Calculated properties

gas-phase dissociation MgCp(NHMe)⁻ → MgCp + NHMe⁻ by ωB97M-V//ωB97X-D3(BJ) (remark: not checked against measurements; the ion is at best metastable) => dissociation energy at 0 K 2.74 eV
OCH2CF3 neutral loss (GaCl2(OCH2CF3)⁻ → GaCl2⁻, gas phase) by ωB97M-V//ωB97X-D3(BJ) (remark: not checked against measurements) => dissociation energy at 0 K 2.50 eV